dolomite-type BaTi(BO3)2 (space group R-3) | r²SCAN | ρ 4.18 g/cm³ | signed distance to the hull of all other phases (positive above) -8 meV per atom | E_coh 6.67 eV atom⁻¹
TiNbN2 (space group R-3m) | r²SCAN | ρ 6.94 g/cm³ | signed distance to the hull of all other phases (positive above) 99 meV per atom | E_coh 6.71 eV atom⁻¹ | N(E_F) 0.41 per eV per atom
Ni3O4(OH)2 (space group P-1) | r²SCAN+rVV10 | ρ 4.77 g/cm³ | signed distance to the hull of all other phases (positive above) 49 meV per atom | E_coh 4.35 eV atom⁻¹ | N(E_F) 0.21 per eV per atom
Cs2NaAuF6 (space group P4/mmm) | r²SCAN+rVV10 | ρ 5.60 g/cm³ | E_coh 3.53 eV atom⁻¹
Cd2NiWO6 (space group R-3) | r²SCAN+U | ρ 8.15 g/cm³ | signed distance to the hull of all other phases (positive above) 49 meV per atom
YSc2B6 (space group P6/mmm) | r²SCAN | ρ 4.20 g/cm³ | signed distance to the hull of all other phases (positive above) 13 meV per atom | E_coh 6.28 eV atom⁻¹ | N(E_F) 0.28 per eV per atom
WMnFe (space group Imma) | r²SCAN | ρ 12.75 g/cm³ | signed distance to the hull of all other phases (positive above) 142 meV per atom | E_coh 5.15 eV atom⁻¹ | N(E_F) 0.87 per eV per atom
NbSeS (space group P-6m2) | optB86b-vdW | ρ 5.61 g/cm³ | N(E_F) 0.938 per eV per atom
MnO2 (space group I4/m) | r²SCAN+U | ρ 4.27 g/cm³ | signed distance to the hull of all other phases (positive above) 8 meV per atom [observed: density = 4230 kg/m³ (cryptomelane, α)]
Ir3AsS4 (space group C2), no spin | r²SCAN | ρ 10.00 g/cm³ | E_coh 5.01 eV atom⁻¹
Rb2CrF6 (space group Fm-3m) | r²SCAN+U | ρ 3.66 g/cm³ | signed distance to the hull of all other phases (positive above) 8 meV per atom
Dy2Ga5Ge7 (space group P1) | r²SCAN | ρ 6.33 g/cm³ | signed distance to the hull of all other phases (positive above) 92 meV per atom | N(E_F) 0.25 per eV per atom
NaLiCr2S4 (space group Imma) | GGA-PBE | ρ 3.23 g/cm³ | signed distance to the hull of all other phases (positive above) 40 meV per atom | E_coh 3.85 eV atom⁻¹
olivine-type BeAl2O4 | r²SCAN | ρ 3.71 g/cm³ | signed distance to the hull of all other phases (positive above) -16 meV per atom | E_coh 6.42 eV atom⁻¹ [observed: density = 3.71 g/cm³ (chrysoberyl, printed as specific gravity)]
LaAu (space group Pnma) | r²SCAN | ρ 10.10 g/cm³ | E_coh 4.57 eV atom⁻¹ | N(E_F) 0.72 per eV per atom
Mn3RhC (space group P-4m2) | GGA-PBE | ρ 8.05 g/cm³ | signed distance to the hull of all other phases (positive above) 99 meV per atom | E_coh 5.10 eV atom⁻¹ | N(E_F) 0.70 per eV per atom
K2HgO2 (space group I4/mmm) | r²SCAN+rVV10 | ρ 5.00 g/cm³ | signed distance to the hull of all other phases (positive above) -220 meV per atom | E_coh 2.88 eV atom⁻¹
K2Na2PdH4 (space group Cmcm) | r²SCAN+rVV10 | ρ 2.47 g/cm³ | signed distance to the hull of all other phases (positive above) 41 meV per atom | E_coh 2.25 eV atom⁻¹
Na3CoCl6 (space group R-3) | r²SCAN+U | ρ 2.35 g/cm³ | signed distance to the hull of all other phases (positive above) 77 meV per atom
Ba2CePaO6 (space group C2/m) | r²SCAN | ρ 6.98 g/cm³ | signed distance to the hull of all other phases (positive above) -55 meV per atom | E_coh 6.72 eV atom⁻¹
Ba5SrO2(CO4)2 (space group P1) | r²SCAN | ρ 5.80 g/cm³ | E_coh 5.63 eV atom⁻¹
TiAg2Au (space group P4/nmm) | r²SCAN | ρ 11.18 g/cm³ | signed distance to the hull of all other phases (positive above) 49 meV per atom | E_coh 3.65 eV atom⁻¹ | N(E_F) 0.39 per eV per atom
NaCuNiF6 (space group P-31c) | r²SCAN+U | ρ 4.31 g/cm³ | signed distance to the hull of all other phases (positive above) 31 meV per atom
KBa3CuO4 (space group I4mm) | GGA-PBE | ρ 5.08 g/cm³ | signed distance to the hull of all other phases (positive above) 7 meV per atom | E_coh 4.50 eV atom⁻¹